Formula & Symmetry & Functional & Remark & E_mix (ref. KBr and TlBr, both Fm3̄m) [meV/atom] \\
\hline
potassium thallium bromide KTl₃Br₄ & Pm3̄m, No. 221 & HSE & doubtful: it includes the strain energy of another functional's geometry & -3.248 \\